First-principles data

[HSE06] Ga1 In1 O4 Zn1 [P2/m, No. 10], tin atom occupying a gallium lattice site complexed with a missing oxygen atom, cation-ordered structure, O site coordinated by 2 Ga + 2 Zn (mean distance 1.99 Å), total magnetic moment 1 μB for q = +2 and 0 μB for q = +1 (remark: one charge is never the lowest (negative U); the pair isn't bound at some charges; such values missed their lab check): emission width at 0 K (electron capture at charge +2) = 0.43 eV
[HSE06 on r2SCAN geometries] a-In–Ga–Zn–O with cation ratio In:Ga:Zn = 5:1:3, Zn atom (neighbours O at 1.92, 1.93 and 1.94 Å; nearest metal Zn at 2.89 Å; 2.0 Å from the defect) at an O vacancy (charge +1; the missing O was bonded to 2 In and 2 Zn; nearest metals Zn at 2.0 Å, Zn at 2.0 Å, In at 2.5 Å, In at 2.7 Å and Zn at 2.8 Å) (remark: not checked against measurements; a learned potential made the glass; it may ionize in a larger cell; the isotropic part lacks core polarization; this form is never the stable one in HSE06): isotropic ⁶⁷Zn hyperfine coupling = 91.0 MHz, principal ⁶⁷Zn hyperfine value (smallest in size) = 83.0 MHz, principal ⁶⁷Zn hyperfine value (middle in size) = 86.0 MHz, principal ⁶⁷Zn hyperfine value (largest in size) = 103 MHz
[r²SCAN] O1 Zn1, selenium atom occupying an oxygen lattice site, charge state +2 (remark: such values missed their lab check): initial-state O 1s binding-energy shift from the perfect crystal (one atom 1.9 Å from the defect's centre) = 2.37 eV, initial-state O 1s binding-energy shift from the perfect crystal (one atom 3.1 Å from the defect's centre) = 0.67 eV, initial-state O 1s binding-energy shift from the perfect crystal (one atom 3.2 Å from the defect's centre) = 0.66 eV, initial-state O 1s binding-energy shift from the perfect crystal (mean over 2 atoms 3.3 Å from the defect's centre) = 0.75 eV, initial-state O 1s binding-energy shift from the perfect crystal (mean over 2 atoms 3.4 Å from the defect's centre) = 0.68 eV, initial-state O 1s binding-energy shift from the perfect crystal (mean over 2 atoms 3.5 Å from the defect's centre) = 0.79 eV
[optB88-vdW//rev-vdW-DF2] the reaction CH3CCH2* → CH3CCH* + H* on W(110) (remark: the same calculation in rev-vdW-DF2 missed its lab check; the saddle is mainly another motion than the bond's breaking): activation barrier from the adsorbed reactant = 0.07 eV
[HSE06 on r2SCAN geometries] heavily aluminum-doped ZnO (P63mc, 6.25% of the zinc replaced, 2.6×10²¹ dopant atoms/cm³), periodically repeated neutral dopants, lattice constants fixed at the undoped r2SCAN values, no SOC (remark: not checked against measurements): dopant scattering potential for electrons (rms matrix element times cell volume, between states 0.60 Å⁻¹ apart and 1.05 eV from the band edge) = 25 eV Å³
[PBEsol with a finer k-mesh on r2SCAN+rVV10 geometries] (111)-oriented polar orthorhombic Hf0.5Zr0.5O2 (space group Pca2_1) between short-circuited (0001)-oriented ruthenium electrodes, 6 cation planes thick, ordered alloy, hcp Ru strained to fit the film, abrupt single-domain model, polarization counted from cubic fluorite, with 1/2 O added for each outermost cation at its top interface (remark: not checked against measurements): energy difference between the polarities (polarized up minus down) = -0.49 J/m²
[optB88-vdW//r2SCAN+rVV10] methyl-terminated amorphous SiO2 with residual OH (2.8 Si-CH3 and 1.4 OH per nm²), a model of SiOCH, reaction O-[C3H9Si]* + AlCl3 → O-AlCl2* + [C3H9Si]Cl at a full inhibitor layer of (dimethylamino)trimethylsilane (bound by SiMe3(NMe2) + H* → SiC3H9* + C2H7N; 0.7 per nm²), 1.45 nm² supercell (remark: not checked against measurements; one patch of a glass that a learned potential made; the slab may have a lower form): transition-state energy (relative to the separated reactants) = 0.03 eV, activation barrier (from the adsorbed state) = 1.23 eV, reaction energy (from the separated reactants to the adsorbed products) = -1.14 eV, reaction energy (from the separated reactants to the separated products) = 0.08 eV
[r2SCAN on HSE06 geometries] monoclinic Ga2O3, magnesium atom occupying a gallium lattice site, charge +1, spin 1, on the Ga site with 6 O at a mean 2.00 Å, about C1 symmetry, nucleus: Ga with 4 O at 1.82 to 1.90 Å, 4.3 Å from the atom with the most spin, mean of 2 alike: net spin on the atom (in its Voronoi cell) = -0.004 electrons
[HSE06-D3(BJ)//r2SCAN+rVV10] dimerized silicon (100)-(2×1) whose dimers each carry one hydrogen atom and one OH group, the latter always on the same side of the row, reaction O-H* + AlMe3 → O-AlMe2* + CH4 (first ligand exchange), 1.18 nm² supercell (remark: its k-points omit Γ, so the gap may be too wide): theoretical gap of the thin slab with its surface states (before the step) = 1.99 eV, highest occupied level of the slab (before the step, relative to vacuum) = -5.25 eV, lowest unoccupied level of the slab (before the step, relative to vacuum) = -3.26 eV, theoretical gap of the thin slab with its surface states (at the transition state) = 1.99 eV, theoretical gap of the thin slab with its surface states (after the step, with any gaseous product gone) = 1.97 eV, highest occupied level of the slab (after the step, with any gaseous product gone, relative to vacuum) = -5.54 eV
[optB88-vdW//rev-vdW-DF2] the reaction MoO(NH)Cl* → MoONCl* + H* on Mo/N-terminated β-Mo2N(001) (remark: the same calculation in rev-vdW-DF2 missed its lab check): activation barrier from the adsorbed reactant = 1.01 eV
[rev-vdW-DF2] Al(CH2CHCH2)(N(CH3)2)2 adsorbed on Al/Co-terminated CoAl(110) (remark: the program warned about an electronic state): zero-point energy change on adsorption = 0.01 eV, net Bader charge on the adsorbate = -0.70 e, work function change on adsorption (one adsorbate per 1.6 nm²) = -0.91 eV, highest harmonic wavenumber of the adsorbate = 3008 cm-1
[transition-state theory on optB88-vdW//r2SCAN+rVV10] Mo(110) (clean surface), reaction Mo(CO)6 → Mo(CO)5* + CO* at a full inhibitor layer of bis(dimethylamino)dimethylsilane (bound by SiMe2(NMe2)2 → SiC6H17N2* + ½ H2; 2.0 per nm²), 1.54 nm² supercell, gas pressure 10 Pa (remark: not checked against measurements; from a constrained structure, not a true saddle; the inhibitors move aside, over an unknown barrier; the top may be a constrained point on the way into the layer; with estimated vibrations): log10 of the net rate per site in s⁻¹, ignoring competing reactions (150 °C) = -4.2, log10 of the net rate per site in s⁻¹, ignoring competing reactions (250 °C) = -3.7, log10 of the net rate per site in s⁻¹, ignoring competing reactions (350 °C) = -3.4